Simulation summary

r2SCAN+rVV10 predicts that the reaction SiH2Br2(g) → SiH2Br* + Br* (dissociative adsorption) at two bonded surface atoms (bare Si and bare Si) on otherwise H-covered Si(110) (1.25 nm² cell) has a Si-Si distance at the transition state (a bond that the reaction forms) of 3.06 Å, a Br-Si distance at the transition state (a bond that the reaction forms) of 2.55 Å and a Si-Br distance at the transition state (a bond that the reaction breaks) of 2.33 Å.